First-principles data

Si dangling bond with two Si and one O back bonds near the Si(001)/HfSiO4 interface, 0.7 Å into the Si from interface 1, the upper (001) face of Si against HfSiO4, total charge 0, reaction: Si-H + H′2 → Si-H′ + HH′ by r2SCAN+rVV10 + transition-state theory with a kT/h prefactor (remark: one path at one site in one model; the products have a lower arrangement; the same calculation in HSE06 missed its lab check) -> log10 of the ZPE-corrected reverse rate constant in s⁻¹ at 125 °C -11.4, log10 of the ZPE-corrected reverse rate constant in s⁻¹ at 400 °C -1.2
near-interface Si dangling bond with three O back-bonds at SiO2/Si(110), 4.3 Å into the amorphous SiO2 from interface 2, total charge 0, reaction: Si-H + H2O → Si-OH + H2 by HSE06 + transition-state theory with a kT/h prefactor (remark: one path at one site in one model; may include a change elsewhere in the stack; not checked against measurements) -> log10 of the ZPE-corrected reverse rate constant in s⁻¹ at 125 °C -14.2, log10 of the ZPE-corrected reverse rate constant in s⁻¹ at 400 °C -2.9
interface of SiO2 on Si0.5Ge0.5(001) (strained to match Si) with a nearby Si dangling bond whose three back bonds go to Ge, O and Si, 0.7 Å into the Si0.5Ge0.5 from interface 2, total charge 0, reaction: Si• + H2O → Si-OH + H by HISS + transition-state theory with a kT/h prefactor (remark: one path at one site in one model; the bonds that change differ from those named; the released atom ends up bonded, not free; only one step of a longer route, starting from an intermediate; not checked against measurements) -> log10 of the ZPE-corrected reverse rate constant in s⁻¹ at 125 °C 2.8, log10 of the ZPE-corrected reverse rate constant in s⁻¹ at 400 °C 7.2
trivalent germanium center back-bonded to three silicon atoms near the SiO2/Si0.75Ge0.25(001) interface (relaxed Si0.75Ge0.25), 0.5 Å into the Si0.75Ge0.25 from interface 2, total charge 0, reaction: Ge• + NH3 → Ge-NH2 + H by r2SCAN+rVV10 + transition-state theory with a kT/h prefactor (remark: one path at one site in one model; the bonds that change differ from those named; the released atom ends up bonded, not free; the products have a lower arrangement; not checked against measurements) -> log10 of the ZPE-corrected reverse rate constant in s⁻¹ at 125 °C 8.7, log10 of the ZPE-corrected reverse rate constant in s⁻¹ at 400 °C 10.7
near-interface O vacancy in HfO2/Si(001), 1.1 Å into the amorphous HfO2 from interface 1, the upper (001) face of Si against HfO2, total charge 0, reaction: the O vacancy + H2 → 2 H on its cations by RPBE + transition-state theory with a kT/h prefactor (remark: one path at one site in one model; the bonds that change differ from those named; more than one step, with one saddle converged; not checked against measurements) -> log10 of the ZPE-corrected reverse rate constant in s⁻¹ at 125 °C 1.1, log10 of the ZPE-corrected reverse rate constant in s⁻¹ at 400 °C 6.2
an O vacancy near the interface of amorphous HfO2 on amorphous SiO2 (model 2), 1.2 Å into the amorphous SiO2 from interface 1, total charge 0, reaction: Si-Si + H2 → Si-H + H-Si by HISS + transition-state theory with a kT/h prefactor (remark: one path at one site in one model; an end point may not be fully relaxed; may include a change elsewhere in the stack; the path dips below its end; the products have a lower arrangement; not checked against measurements) -> log10 of the ZPE-corrected reverse rate constant in s⁻¹ at 125 °C -13.8, log10 of the ZPE-corrected reverse rate constant in s⁻¹ at 400 °C -2.6
near-interfacial O vacancy in the Al2O3/GaAs(001) heterostructure (As-terminated substrate), 2.5 Å into the amorphous Al2O3 from interface 1, the upper As-terminated (001) face of GaAs against Al2O3, total charge +1, reaction: H in the O vacancy → the vacancy + H on a nearby anion by HSE06 + transition-state theory with a kT/h prefactor (remark: one path at one site in one model; the products have a lower arrangement; not checked against measurements) -> log10 of the ZPE-corrected reverse rate constant in s⁻¹ at 125 °C 5.9, log10 of the ZPE-corrected reverse rate constant in s⁻¹ at 400 °C 9.0
Ga dangling bond (back-bonds to two As and one O) near Al2O3 on In0.5Ga0.5As(001) with a cation-terminated surface, 0.5 Å into the In0.5Ga0.5As from interface 1, the upper cation-terminated (001) face of In0.5Ga0.5As against Al2O3, total charge 0, reaction: Ga-H + H2O → Ga-OH + H2 by HISS + transition-state theory with a kT/h prefactor (remark: one path at one site in one model; the products have a lower arrangement; not checked against measurements) -> log10 of the ZPE-corrected reverse rate constant in s⁻¹ at 125 °C -1.9, log10 of the ZPE-corrected reverse rate constant in s⁻¹ at 400 °C 4.4
regular Si-N bond close to the interface between nitrided SiO2 and polar-face 4H-SiC, 0.3 Å into the amorphous SiO2 from interface 1, the Si face, (0001), of 4H-SiC against nitrided SiO2, total charge 0, reaction: Si-N + HF → Si-F + H-N by r2SCAN+rVV10 + transition-state theory with a kT/h prefactor (remark: one path at one site in one model; an end point may not be fully relaxed; more than one step, with one saddle converged; not checked against measurements) -> log10 of the ZPE-corrected reverse rate constant in s⁻¹ at 125 °C 2.7, log10 of the ZPE-corrected reverse rate constant in s⁻¹ at 400 °C 7.1
a Ge dangling bond (backed by two Si and one Ge) near the interface of SiO2 on relaxed Si0.25Ge0.75(001), 0.9 Å into the Si0.25Ge0.75 from interface 1, total charge 0, reaction: Ge• + HF → Ge-F + H by HISS + transition-state theory with a kT/h prefactor (remark: one path at one site in one model; the released atom ends up bonded, not free; an end point may not be fully relaxed; the products have a lower arrangement; not checked against measurements) -> log10 of the ZPE-corrected reverse rate constant in s⁻¹ at 125 °C 0.8, log10 of the ZPE-corrected reverse rate constant in s⁻¹ at 400 °C 6.0